## HfI4 adsorbed on Si(111), with one H on each top Si atom, coverage 0.87 per nm², intact
r2SCAN+rVV10 results
shortest adsorbate-surface I(ads)···H(surf) contact (non-bonded): 3.26 Å
largest change in Hf-I bond length on adsorption: 0.001 Å